Simulation summary

Formula & System & Method & Remark & Absolute height of the 1st of 3 peaks in the oxygen K-edge absorption spectrum [Mb] & O K-edge XAS peak cross-section (peak 2 of 3) [Mb] & O K-edge XANES intensity at the top of peak 3 of 3 (as a cross section) [Mb] \\
\hline
amorphous InGaZnO4 of low density (5.53 g/cm³) & O atom (neighbours Ga at 1.85 Å (which has 4 O), In at 2.08 Å (5 O), In at 2.09 Å (5 O)), defect-free, quenched sample 3, 1 eV broadening, energy scale calibrated to ZnO's measured peak & r²SCAN with a full core hole & not checked against measurements; a learned potential made the glass & 0.89 & 0.70 & 0.53 \\